DFT results

Cu₃AgPt₂ (P4/mmm, No. 123); LDA; D(E) averaged from about 0.2 eV below to about 0.2 eV above E_F 0.492 states/eV per atom
AgCN (silver cyanide) (P6mm, No. 183); HSE06+D3(BJ); calculated band-gap energy 2.46 eV
Pb₃PtSr (I4mm, No. 107), at 5 GPa; PBEsol; frequency of the lowest Γ-point optical mode (negative values denote imaginary frequencies) 28.58 cm-1
Sn2Si3 (Imm2), at 3 GPa; r2SCAN; unit-cell parameter a 4.083 Å; b 4.122 Å; length of lattice vector c 29.19 Å; D_calc 4.349 g/cm^3; mean NN distance 2.483 Å; distance from silicon to the closest atom in its first coordination shell 2.390 Å